DFT results

When suolunite (Ca2Si2O5(OH)2·H2O) in No. 43 is calculated with r2SCAN meta-GGA, the elastic constant C44 is 46.0 GPa, the elastic constant C55 is 47.8 GPa and the elastic constant C66 is 47.4 GPa.